According to DFT (PBEsol), a neutral Pb-on-S antisite in MgPb2SSe2 (P3m1) (24-atom cell, from the pure elements) (remark: doubtful) has a formation enthalpy of 3.5 eV.

According to r2SCAN meta-GGA, a neutral antimony monovacancy (site 2 of 6) in Al5InSb6 (Pm) (24-atom supercell, elemental reference states) has a formation enthalpy of 3.4 eV.

At the DFT (PBEsol) level, a neutral Sc vacancy in ScPt4Al3 (R-3m) (32-atom cell, from the pure elements) shows a formation enthalpy of 3.7 eV.

According to DFT (PBEsol), a neutral platinum monovacancy (next to 4 Al and 8 Pt) in AlPt6Zr (P4/mmm) (32-atom supercell, elemental reference states) has a formation enthalpy of 1.7 eV.